| compound | system | theory | remark | result |
|---|---|---|---|---|
| short-circuited V(001)/PbZr0.5Ti0.5O3(001)/V(001) capacitor with a tetragonal P4mm film | 16 cation planes thick, ending in (Zr,Ti)O2 below and PbO above, ordered alloy, bcc V strained to fit the film, single domain, polarized toward the top interface | r2SCAN+rVV10 | not checked against measurements; the electrode is strained by up to 5.3% | through-thickness strain in the middle of the film relative to bulk strained to the same in-plane lattice 0.6 % |
| WSi2(110)/wz-ZnO(0001)/WSi2(110) stack in short circuit | 8 cation planes thick, tetragonal WSi2 strained to fit the film, abrupt single-domain model | r2SCAN+rVV10 | not checked against measurements; the electrode is strained by up to 5.8% | through-thickness strain in the middle of the film relative to bulk strained to the same in-plane lattice 0.3 % |
| hexagonal wurtzite Zn0.67Mg0.33O(0001) slab between the Al-terminated (001) surfaces of two RhAl electrodes shorted together | 8 cation planes thick, ordered alloy with zigzag chains of the rarer cation, CsCl-type RhAl strained to fit the film, single domain | r2SCAN+rVV10 | not checked against measurements; the electrode is strained by up to 5.8%; an interface reacted | through-thickness strain in the middle of the film relative to bulk strained to the same in-plane lattice 0.4 % |
| a shorted capacitor of wurtzite ZnO (0001) between Hf(0001) electrodes | 8 cation planes thick, hcp Hf strained to fit the film, single domain | r2SCAN+rVV10 | not checked against measurements; an interface reacted | through-thickness strain in the middle of the film relative to bulk strained to the same in-plane lattice 0.2 % |
| short-circuited Pt(001)/PbTiO3(001)/Pt(001) capacitor with a tetragonal P4mm film | 17 cation planes thick, ending in PbO, fcc Pt strained to fit the film, abrupt single-domain model, with Ba in place of all the outermost cations at its top interface, polarized toward the top interface | r2SCAN+rVV10 | not checked against measurements | through-thickness strain in the middle of the film relative to bulk strained to the same in-plane lattice -2.2 %; average out-of-plane polar cation–anion displacement in the bulk 0.41 Å |